Calculated properties

formula  system  method  remark  (+2/+1) charge transition level above the VBM of amorphous HfO₂ [eV]
an O vacancy near the interface of amorphous HfO2 on amorphous Al2O3  5.0 Å into the amorphous Al2O3 from interface 1, at a site bonded to 3 Al  TASK  one site in one model; a metastable level in HSE06; includes a wider rearrangement of the stack; a lower state of another sort isn't counted; not converged with the cell's size; an unsure charge correction; a lower structure may be missing; the same calculation in HSE06 missed its lab check  3.32